crystal, symmetry, case, method, remark, result
monoclinic HfO₂, P2₁/c, "lutetium atom occupying a hafnium lattice site adjacent to a tantalum atom occupying a hafnium lattice site, charge +1, spin 1/2, about C1 symmetry, nucleus: Lu with 7 O at 2.15 to 2.33 Å, part of the defect, 2.33 Å from the atom with the most spin", PBEsol on HSE06 geometries, the isotropic part lacks core polarization, Fermi contact hyperfine coupling of ¹⁷⁵Lu -14.0 MHz; anisotropic ¹⁷⁵Lu hyperfine constant b (A∥ = a + 2b) 0.98 MHz
4H-SiC, P63mc, "B on C's site next to interstitial F, 4H polytype, charge -1, spin 1/2, on the quasi-cubic site of C, about Cs symmetry", PBEsol on HSE06 geometries, this charge is never the stable one, total spin population on the B atoms 0.37 electrons; total spin population on the C atoms 0.27 electrons; total spin population on the F atoms 0.10 electrons; total spin population on the Si atoms 0.26 electrons
reaction CCHCHCHC* → CHCHCHC* + C* on theta-CuAl₂(101) with mixed Al/Cu termination, -, -, harmonic transition-state theory on rev-vdW-DF2, this method missed its lab check on barriers; the surface itself rearranges, "lg(k_fwd/s⁻¹) at 200 °C 0.6; lg(k_fwd/s⁻¹) at 300 °C 2.8; lg(k_fwd/s⁻¹) at 400 °C 4.4; log10 of the reverse rate coefficient in s⁻¹ per surface site at 300 °C, for unit coverages of the reacting species 7.1"
the reaction CH3OH* → CH3O* + H* on Ru(10-15) precovered with 1.8 acac per nm², -, "1.69 nm² cell, acac: acetylacetonate", r²SCAN+rVV10//rev-vdW-DF2, "the same calculation in rev-vdW-DF2 missed its lab check on clean surfaces' barriers; the barrier may be too high, as the path starts above the reactants' lowest state; the clean surface's cell may differ in width", ΔE_TS relative to the clean surface (gas-phase reference for both) 0.40 eV
low-cristobalite SiO₂(101) (single-silanol coverage: 4.9 nm⁻²), -, "band of the bend of OH bonded to Si (the lower in wavenumber of 2 such; one mode per cell) at the reacting site after the step O-HfCl3* + iPrOH → O-HfCl2(OiPr)* + HCl (earlier: HfCl4 binds at O-H and loses Cl as HCl), 1.6 nm² cell", DFT-PBEsol, "not checked against measurements; another conformer than in r2SCAN+rVV10; the product may have lower forms; rough, from few k-points", in-plane IR intensity per cell (x + y) 5.2 km/mol
dissociation of adsorbed SiFI₃ into adsorbed SiI₃ and F on Mo/Si-terminated tetragonal MoSi₂(110), -, -, harmonic transition-state theory on optB88-vdW//rev-vdW-DF2, the same calculation in rev-vdW-DF2 missed its lab check on barriers; the saddle has no imaginary mode on a rigid slab; it probably has a faster way to split; an earlier saddle may be higher, "lg(k_fwd/s⁻¹) at 200 °C 6.4; lg(k_fwd/s⁻¹) at 300 °C 7.5; lg(k_fwd/s⁻¹) at 400 °C 8.3; log10 of the reverse rate coefficient in s⁻¹ per surface site at 300 °C, for unit coverages of the reacting species 9.5; log10 of the reactive sticking probability at 300 °C 0.0"
cleavage of the Si–O bond by aqueous OH⁻ in the Si(OH)₂F-OSiH₃ cluster model of SiO₂, -, "6 further explicit waters, etchant at 1 mol/L, associative path", PBE0-D3(BJ)/SMD//B3LYP-D4, this method missed its lab check; the change with temperature is unreliable, "log₁₀(k_TST/s⁻¹) per bond (80 °C, [etchant] = 1 M) 3.8"
bare C54-TiSi2(001), -, "O atom (in C6MoO5; bonded to C, and to Ti of the surface) of reacted Mo(CO)6 (split into C6MoO5 (on Si and Ti) and O (on Si and Ti)), coverage 0.64 per nm²", PBEsol ΔSCF on r²SCAN+rVV10 geometries, "its lab check passed, but had no case like this; the thin slab distorts; the surface is metastable, as it has a lower form; other products may be lower", O 1s core-level binding energy relative to E_F (calibrated against one experimental peak) 533.16 eV